Computed values

[ωB97X-D3(BJ)] gaseous Co(NO)⁺, doublet, cation of: nitrosylcobalt: Co-N distance = 1.756 Å